With r2SCAN+rVV10, we obtain for CuZn(110) on SnO2-ended BaSnO3(001) (cubic perovskite structure) an interface spacing of 2.00 Å.
Calculations on Ir(001) on WO3(001) (monoclinic tungsten trioxide structure) with r2SCAN+rVV10 yield an interface spacing of 2.03 Å.
With r2SCAN+rVV10, we obtain for TiN(001) on Mo2N(101) (anti-anatase structure) an interface spacing of 1.94 Å.
Calculations on W(110) on MgF2(100) (rutile structure) with r2SCAN+rVV10 yield an interface spacing of 2.20 Å.
Calculations on an Au(111) coating on Sr-terminated SrSnO3(010) with r2SCAN+rVV10 yield an interface spacing of 2.76 Å.
With r2SCAN+rVV10, we obtain for a TiN(001) coating on InTaO4(010) an interface spacing of 1.97 Å.
Calculations on an Ag(001) coating on MgF2(110) with r2SCAN+rVV10 yield an interface spacing of 2.21 Å.
With r2SCAN+rVV10, we obtain for an Ag(111) coating on rock salt-structured TaN(110) an interface spacing of 2.37 Å.